{"compound": "ordered In0.75Al0.25Sb", "space_group": "Amm2", "method": "PET-OMat-S+D3(BJ) (machine-learned potential)", "orientation-averaged phonon thermal conductivity at 300 K [W/(m·K)]": 6.817, "mean phonon thermal conductivity κ_ph at 300 K, excluding phonon-isotope scattering [W/(m·K)]": 6.848}
{"compound": "CdGeBi2", "space_group": "I-42d", "method": "DFT-LDA", "density of states within about 0.2 eV of the Fermi energy [states/eV per atom]": 0.099}